Computed values

formula & space group & case & method & average volume per atom [Å3/atom] \\
\hline
trigonal C$_{3}$Hf$_{3}$PtSn & P3m1, #156 & at 6 GPa & PET-OMAD-S (machine-learned potential) & 16.6 \\